Calculated properties

HSE06 run on alpha-alumina, Al-site Cu, q = -2, Cu displaced from the lattice site after relaxation finished: interatomic distance from Cu to each of its 3 nearest O among the neighbours of Cu and of its original site = 1.93 Å, Cu–O bond-stretching force constant k (3 closest O among the neighbours of Cu and of its original site) = 8.3 eV/Å², interatomic distance between Cu and the 4th through 6th closest of the oxygen atoms adjacent to it or to its unrelaxed position = 2.49 Å, k_stretch(Cu–O) for the 4th–6th closest O to Cu among those adjacent to it or to its initial site = 0.6 eV/Å²